Simulation summary

According to PBEsol, monoclinic Rh4NiZn [C2/m, No. 12] has a lowest optical phonon at the zone centre (negative if imaginary) of 108.9 cm⁻¹.
At the r2SCAN level, a gold substitutional on platinum (next to 4 Mn, 6 Ni and 2 Pt) in orthorhombic MnFePt2Ni4 [Pmm2, No. 25] (substitution level 1/8) shows a lattice constant a of 3.664 Å, a lattice constant b of 3.724 Å, a lattice constant c of 7.306 Å, a mean distance from the doped site to its 12 nearest neighbours of 2.680 Å and a change in volume per atom of 0.561 %.
According to HSE06, a neutral selenium antisite on the tin site in orthorhombic Ca2SnSe4 [Cmmm, No. 65] (28-atom supercell, referenced to the pure elements) (remark: doubtful: it includes the strain energy of another functional's geometry) has a formation energy of 2.31 eV.
According to AM05, orthorhombic ZrAuAl2(100) surface [Cmcm, No. 63] (10.2 Å slab) (remark: doubtful: it includes the strain energy of another functional's geometry) has a surface energy of 1.89 J/m2.
At the LDA level, Hf14ReTe10 [I4/m] shows a density of states within about 0.4 eV of the Fermi level of 0.472 states/eV per atom.
According to HSE06, tetragonal RbNaS(100) surface [P4/nmm, No. 129] (11.6 Å slab) has a computed smallest direct gap of 2.792 eV.
According to r2SCAN, cubic InCr4NiSe8 [F-43m, No. 216] has a density of states within about 0.4 eV of the Fermi level of 0.173 states/eV per atom, a spin polarisation near the Fermi level of -41.65 % and a largest spin moment on one atom of 3.066 μB.
At the vdW-DF3-opt2 level, monoclinic Hf2ZrTiO2 [C2/m, No. 12] (remark: doubtful: it includes the strain energy of another functional's geometry) shows an energy of mixing from HfTiO and HfZrO in the P2/m structure of 27.70 meV/atom.
According to PET-OMat-S (machine-learned potential), a zinc substitutional on indium (next to 2 Ir) in orthorhombic SrIrIn4 [Pmma, No. 51] (substitution level 1/16) has a substitution energy of -0.19 eV.
At the r2SCAN level, triclinic Pd2Si5GeP4 [P1, No. 1] shows a formation energy of -0.26 eV/atom.
According to r2SCAN, Cd substituting for Ir in IrSn [P-3m1] (1 in 18) has a lattice constant a of 4.019 Å, a lattice constant c of 5.624 Å, a mean distance from the doped site to its 8 nearest neighbours of 2.857 Å and a change in volume per atom of 1.340 %.
According to HSE06, a neutral hydrogen monovacancy in trigonal Cs3H2Br [P-3m1, No. 164] (periodic cell with 24 atoms) has a computed widest gap near the Fermi level of 2.582 eV, a computed gap between filled and empty levels of 0.862 eV, a net spin moment of the cell of 1 μB and a largest spin moment on one atom of 0.017 μB.